DFT results

r2SCAN on HSE06 geometries run on diamond cubic Si (Fd-3m), interstitial Au, charge 0, spin 1/2, about Td symmetry, nucleus: Si with 4 Si at 2.36 Å, 7.08 Å from the atom with the most spin, mean of 4 alike (remark: this charge is never the stable one; probably depends on the cell's size) finished: net unpaired spin inside the atomic Voronoi polyhedron = 0.001 electrons